{"compound": "Lu6Al2C", "space_group": "Fm-3m", "system": "(100) surface", "method": "r2SCAN+rVV10", "specific surface energy [J/m^2]": 1.40}
{"compound": "pyrophanite (TiMnO₃)", "space_group": "R3̄", "system": "(0001) surface plane", "method": "r2SCAN+U", "specific surface energy [J/m^2]": 0.92}
{"compound": "Ga₃Cu₂Mg", "space_group": "P4mm", "system": "(100) surface plane", "method": "r²SCAN", "specific surface energy [J/m^2]": 0.97}
{"compound": "RuHg₁₂Mg₃S₁₆", "space_group": "I4̄3m", "system": "(112) surface plane", "method": "r²SCAN", "specific surface energy [J/m^2]": 0.33}
{"compound": "CuGaTeS", "space_group": "Cc", "system": "(11-1) surface", "method": "r²SCAN", "specific surface energy [J/m^2]": 0.42}
{"compound": "Hg₂AgBS₄", "space_group": "I4̄2m", "system": "(101) surface plane", "method": "r²SCAN", "specific surface energy [J/m^2]": 0.30}
{"compound": "ZnLa₂O₄", "space_group": "P4₂/ncm", "system": "(101) surface plane", "method": "r²SCAN", "specific surface energy [J/m^2]": 1.06}
{"compound": "SrIrGe3", "space_group": "I4mm", "system": "(101) surface", "method": "r²SCAN", "specific surface energy [J/m^2]": 1.01}
{"compound": "YPdCd2", "space_group": "Cmcm", "system": "(112) surface", "method": "r²SCAN", "specific surface energy [J/m^2]": 1.07}
{"compound": "alpha-La₂S₃", "system": "(013) surface plane", "method": "r²SCAN", "specific surface energy [J/m^2]": 0.64}
{"compound": "Al₃PtPa₂", "space_group": "P6₃/mmc", "system": "(213̄0) surface plane", "method": "r²SCAN", "specific surface energy [J/m^2]": 1.71}
{"compound": "ordered BeCdSn₂As₀.₁₂₅P₃.₈₇₅", "space_group": "P1", "system": "(011) surface plane", "method": "r²SCAN", "specific surface energy [J/m^2]": 0.80}
{"compound": "Bi₅Sn₂In₅", "space_group": "C2/m", "system": "(311) surface plane", "method": "r2SCAN+rVV10", "remark": "perhaps lowered by a distortion", "specific surface energy [J/m^2]": 0.48}
{"compound": "ordered Mg₀.₅Cd₀.₅Te₀.₂₅Se₀.₇₅", "space_group": "C2", "system": "(301̄) surface plane", "method": "r²SCAN", "specific surface energy [J/m^2]": 0.42}
{"compound": "ordered Ba₀.₅Ca₀.₅MgPF", "space_group": "P4/nmm", "system": "(103) surface plane", "method": "r²SCAN", "specific surface energy [J/m^2]": 0.64}
{"compound": "LaGeSe₃", "space_group": "P2₁/c", "system": "(012) surface plane", "method": "r2SCAN+rVV10", "specific surface energy [J/m^2]": 0.58}
{"compound": "ZrGeTe4", "space_group": "Cmc21", "system": "(041) surface", "method": "r2SCAN+rVV10", "specific surface energy [J/m^2]": 0.27}
{"compound": "LuNiBC", "space_group": "P4/nmm", "system": "(110) surface, no spin", "method": "r²SCAN", "specific surface energy [J/m^2]": 1.79}
{"compound": "CdNa₂GeS₄", "space_group": "Pmn2₁", "system": "(010) surface plane", "method": "r²SCAN", "specific surface energy [J/m^2]": 0.25}
{"compound": "Al₄Tb", "space_group": "Imma", "system": "(305) surface plane", "method": "r²SCAN", "specific surface energy [J/m^2]": 1.30}
{"compound": "Mg15ZrSi16O48", "space_group": "Cmm2", "system": "(111) surface", "method": "r²SCAN", "specific surface energy [J/m^2]": 0.82}
{"compound": "FeSrNaF₆", "space_group": "P2₁2₁2₁", "system": "(102) surface plane", "method": "r2SCAN+U", "specific surface energy [J/m^2]": 0.56}
{"compound": "pyrite-type RuS₂", "system": "(110) surface plane", "method": "r2SCAN+rVV10", "specific surface energy [J/m^2]": 1.94}
{"compound": "Al₄Mo₂Zr", "space_group": "I4/mmm", "system": "(321) surface plane", "method": "r²SCAN", "specific surface energy [J/m^2]": 2.15}